Simulation summary

- Co3NiSi8 (C2/m), +1% biaxial strain in the (001) plane: MACE-MPA-0 (machine-learned potential) volume 13.2 Å³/atom
- Fe3CoPt3Ni5 (Pmm2): DFT-r2SCAN density of states within about 0.4 eV of the Fermi level 0.578 states/eV per atom, spin polarisation near the Fermi level -50.54 %, largest spin moment on one atom 3.256 μB
- MoW5NbTa (R3m, #160): PET-OMat-S (machine-learned potential) volume 16.6 Å³/atom
- CuLuNBr (P3m1, #156), using the LuCuNI cell parameters: DFT-PBEsol mean distance to the nearest neighbour 2.169 Å
- PbBi3 (Cm, #8): revPBE density of states within about 0.2 eV of the Fermi level 0.657 states/eV per atom
- SnAl2Ga2O8 (C2/m, #12), +1% isotropic strain within the (001) plane: vdW-DF2 (remark: doubtful) hole mass (harmonic mean over directions) 3.140 m_e
- gamma-indium monoselenide: DFT (LDA) lowest optical phonon at the zone centre (negative if imaginary) 40.04 cm⁻¹
- KSrIn3P4 (P-43m): MACE-MPA-0 (machine-learned potential) longitudinal speed of sound in a polycrystal 3.720 km/s, transverse speed of sound in a polycrystal 1.472 km/s, elastic Debye temperature 157.7 K
- Pt2Pb7Sn (Cm): DFT-PBEsol lattice constant a 9.408 Å, lattice constant b 9.389 Å, lattice constant c 5.978 Å, density 12.32 g/cm³, mean distance to the nearest neighbour 2.861 Å, β of the conventional cell 90.96 °
- Sn2GeSiO8 (I-4, #82), +1.6% isotropic strain within the (110) plane: DFT-PBEsol volume 10.3 Å³/atom
- V2TiSi2C5 (R3m, #160), using the TiMo2Si2C5 cell parameters: optB86b-vdW magnetic moment 0.02 μB/atom
- HInO2 (Pmn21, #31), uniaxially strained by +3% along [001], zero transverse strain: DFT-PBEsol mean distance to the nearest neighbour 1.440 Å, shortest distance from O to its first shell of neighbours 1.068 Å, longest distance from O to its first shell of neighbours 1.465 Å